Calculated properties

Within r2SCAN+rVV10, C2H5OH adsorbed on clean TaC(100) (not dissociated, surface concentration 0.78E14 cm-2) is found to have a shortest adsorbate–surface O–Ta distance of 2.29 Å and a largest change in C-O bond length on adsorption of 0.022 Å.